{"compound": "PuOCl", "space_group": "P4/nmm", "system": "(100) surface, 5.9 Å film", "method": "HISS", "highest spin magnetic moment among all atomic sites [μB]": 4.394}